Simulation summary

1. VTe2 (space group Pa-3): LDA bulk modulus B0 75 GPa
2. Mn3PtPdNi7 (space group Fmmm): PET-OMat-S (machine-learned potential) bulk modulus B0 167 GPa